[DFT-r2SCAN] ScHf6N8 [Fm-3m], neutral antisite scandium on the hafnium sublattice, periodic cell with 30 atoms: DOS near EF (about ±0.4 eV) = 0.141 states/eV per atom
[mBJ] LaYAl2O6 [Imm2]: harmonic mean of the directional hole effective masses = 1.797 m_e
[HSE06+D3(BJ)] ZrTaSe4 [P-3m1], Bi substituting for Se (next to 3 Ta), 1 in 16: DOS near EF (about ±0.4 eV) = 0.294 states/eV per atom
[PBEsol+DMFT] Hf2Fe12P7 [P-6], zirconium replacing hafnium (18-fold site), 1-in-4 replacement: largest long-lived d-shell local moment in the paramagnetic state = 0.447 Bohr magnetons, largest instantaneous d-electron local moment = 1.808 Bohr magnetons
[v2-sregTM] niobium(IV) telluride [P-6m2], freestanding sheet, number of layers: 2: electron work function = 5.2 eV
[r2SCAN+SOC] W2Ir5Pt [Amm2]: DOS near EF (about ±0.4 eV) = 0.653 states/eV per atom
[DFT-r2SCAN] Mn4NiAuN2(11-20) [P-6m2], d_slab = 7.0 Å (remark: doubtful): surface energy γ = 1.4 J/m^2
[DFT (LDA)] CsAgBr2Cl [I4/mmm], neutral antisite bromine on the chlorine sublattice, 30-atom supercell, referenced to the pure elements (remark: doubtful: it includes the strain energy of another functional's geometry): defect formation enthalpy ΔHf = 0.1 eV
[DFT-PBEsol] WMo2Ge4Si2 [Fmm2]: enthalpy of formation = -0.3 eV/atom
[DFT-r2SCAN] HfTiN2(11-20) [R-3m], d_slab = 4.6 Å: surface energy γ = 3.1 J/m^2
[HSE12+SOC] BiSO3F [P21/m], (010) surface, 7.1 Å film: calculated electronic band gap = 3.9 eV
[DFT-PBEsol] Ga6PAs4Sb [Pmm2], tellurium replacing arsenic (site 3 of 4), 1-in-8 replacement (remark: doubtful): ΔE_sub = 0.8 eV
[TPSS] Na4InRh3Se8 [R-3m]: average electron effective mass = 0.32 m_e
[MACE-MPA-0 (machine-learned potential)] Fe4Sb4SeS3 [P1]: B0 = 120 GPa
[DFT-r2SCAN] In7GaAs6Sb2 [Pm], tin replacing indium (site 6 of 7), 1-in-14 replacement: a = 10.66 Å, cell length b = 4.408 Å, c-axis length = 10.67 Å, mean distance between the dopant and its 4 nearest neighbours = 2.692 Å, ΔV/V (per-atom volumes) = 0.767 %
[PET-OMat-S+D3(BJ) (machine-learned potential)] CsRbBr2F2 [I4mm], potassium replacing rubidium, 1-in-5 replacement: ΔE_sub = 0.1 eV